Simulation summary

DFT (r2SCAN) run on Ir₂Ni₈W (space group P1̄, #2) finished: W 5d PDOS at EF (states/eV/W atom) = 0.55, Ni 3d PDOS at EF (states/eV/Ni atom) = 0.85, Ir 5d PDOS at EF (states/eV/Ir atom) = 1.23
DFT (r2SCAN) run on In₆PdBa (space group P4/mmm, #123) finished: number of 5p electrons per barium atom in filled states = 5.9, centroid of the occupied Ba 5p PDOS (EF = 0) = -14.12 eV, number of 4d electrons per palladium atom in filled states = 9.3, centroid of the occupied Pd 4d PDOS (EF = 0) = -3.23 eV, number of 5s electrons per indium atom in filled states = 1.1, centroid of the occupied In 5s PDOS (EF = 0) = -5.83 eV
DFT (r2SCAN) run on Mg₄LaSr₃ (space group P4/mmm, #123) finished: μ0M = 0.018 T, electron spin polarisation at εF = 2 %
DFT (r2SCAN) run on Zn₂Ir₂Ni₃ (space group C2/m, #12) finished: N(EF) with SOC = 0.85 per eV per atom, spin-orbit-corrected cohesive energy E_coh = 4.29 eV per atom